Co at the fcc Cu Σ13(320)[001] STGB, Cu-site substitution, solute areal density 1.45 nm⁻² by LDA + Landauer transport (remark: the same calculation in r2SCAN missed its lab check on pure metals' clean boundaries; the solute hardly binds there; the solute's site lies off the boundary plane; the functionals differ widely on the added resistance; what a magnetic solute adds depends strongly on the functional; may not be converged) -> solute contribution to the specific grain boundary resistance 0.118 fΩ m², specific resistance 0.233 fΩ m², mean probability of electron backscattering at the interface 21.3 %, Landauer conductance divided by cross-sectional area 0.9174 ×10¹⁵ S/m²
B_i at the Σ5 (310)[001] STGB in RuAl (CsCl type), boundary loaded with 3.55 solute atoms per nm² by r²SCAN + Landauer transport (remark: this method missed its lab check on pure metals' clean boundaries; the solute changed the boundary's structure; may not be converged) -> solute contribution to the specific grain boundary resistance -0.33 fΩ m², specific resistance 2.06 fΩ m², mean probability of electron backscattering at the interface 72.9 %, Landauer conductance divided by cross-sectional area 0.3538 ×10¹⁵ S/m²
Σ11 (113) symmetric tilt grain boundary about the [11̄0] axis in fluorite CoSi₂, with S substituting for Co, boundary loaded with 1.07 solute atoms per nm² by r²SCAN + Landauer transport (remark: this method missed its lab check on pure metals' clean boundaries; may not be converged) -> solute contribution to the specific grain boundary resistance 0.13 fΩ m², specific resistance 2.11 fΩ m², mean probability of electron backscattering at the interface 62.9 %, Landauer conductance divided by cross-sectional area 0.2976 ×10¹⁵ S/m²
H at the (101̄3)[12̄10] symmetric tilt grain boundary in hcp Ru, interstitial solute, 1.5×10¹⁴ atoms/cm² by LAK + Landauer transport (remark: the same calculation in r2SCAN missed its lab check on pure metals' clean boundaries; may not be converged) -> solute contribution to the specific grain boundary resistance 0.004 fΩ m², specific resistance 0.323 fΩ m², mean probability of electron backscattering at the interface 36.4 %, Landauer conductance divided by cross-sectional area 1.127 ×10¹⁵ S/m²
interstitial hydrogen in the asymmetric Σ75 52.2° grain boundary (3 4̄ 0)/(2 1̄1 10) of body-centred cubic molybdenum, site at rank 1 of 210 in descending stability according to a machine-learned interatomic potential, solute atoms per area 0.67 nm⁻² by LAK + Landauer transport (remark: the same calculation in r2SCAN missed its lab check on pure metals' clean boundaries) -> solute contribution to the specific grain boundary resistance 0.010 fΩ m², specific resistance 1.01 fΩ m², average reflection probability R for electrons incident from the (3 4̄ 0) grain 53.8 %, average reflection probability R for electrons incident from the (2 1̄1 10) grain 53.0 %, Landauer conductance divided by cross-sectional area 0.5295 ×10¹⁵ S/m²
Al substituting for Cu at the asymmetric 37° grain boundary (-4 -3 5)/(-1 0 1) in θ-CuAl2, lowest arrangement found, 1.73 antisite atoms per nm² by r²SCAN + Landauer transport (remark: this method missed its lab check on pure metals' clean boundaries; includes any change in the boundary's own structure) -> solute contribution to the specific grain boundary resistance -0.049 fΩ m²
O solute at the 52.2° asymmetric Σ75 (3 4̄ 0)/(2 1̄1 10) boundary in NiAl (CsCl structure), most stable arrangement found, 3.25 solute atoms per nm² by r²SCAN + Landauer transport (remark: this method missed its lab check on pure metals' clean boundaries; includes any change in the boundary's own structure; a lower structure may exist; may depend on the cell's size; may not be converged) -> solute contribution to the specific grain boundary resistance 0.292 fΩ m²
C at the Σ5 (210)[001] symmetric tilt grain boundary in fcc Ir, interstitial, 3.03 solute atoms per nm² by LAK + Landauer transport (remark: the same calculation in r2SCAN missed its lab check on pure metals' clean boundaries; may not be converged) -> solute contribution to the specific grain boundary resistance 0.033 fΩ m², specific resistance 0.518 fΩ m², mean probability of electron backscattering at the interface 51.1 %, Landauer conductance divided by cross-sectional area 0.9868 ×10¹⁵ S/m²